Simulation summary

- 3C-SiC(001) 2×1 covered by H, neutral Ga atom on Si's site, in-plane supercell area 1.52 nm²: r2SCAN+rVV10 (remark: a carrier lies partly on the slab's underside) mean length of the Ga atom's bonds to the host (in the top atomic layer) 2.23 Å, mean length of the Ga atom's bonds to the host (in the third atomic layer (between the dimer rows)) 2.00 Å, mean length of the Ga atom's bonds to the host (in the third atomic layer (under a dimer row)) 2.48 Å, mean length of the Ga atom's bonds to the host (in the ninth atomic layer) 2.00 Å, mean length of the Ga atom's bonds to the host (in the top atomic layer, without that site's H) 2.40 Å